Computed values

Crystal  Space group  Method  Bulk modulus [GPa]  lab value
GeO2  I4/m  r²SCAN+U  148  GeO2 (rutile, P42/mnm): bulk modulus = 258 GPa (K' fixed at 7)